DFT results

PBEsol predicts that the cadmium magnesium zinc telluride Cd2Mg3ZnTe6 [No. 1] has a calculated minimum vertical band gap of 1.492 eV.
r2SCAN gives RaPdBr6 [R-3m] a calculated minimum vertical band gap of 0.306 eV.
HSE06 gives AgIn2PSe2 [No. 119] (biaxial ε_∥ = -0.5%, (001) plane) a calculated minimum vertical band gap of 0.868 eV, an energy relative to the unstrained structure of 0.276 meV per atom and an avg. in-plane stress (+ = tension) of -0.320 GPa.
BEEF-vdW predicts that In2Al2GaP4As [No. 44] has a calculated minimum vertical band gap of 1.183 eV.